Calculated properties

- Hf2NbPd9 in #123: HSE12s density of states within about 0.4 eV of the Fermi level 0.587 states/eV per atom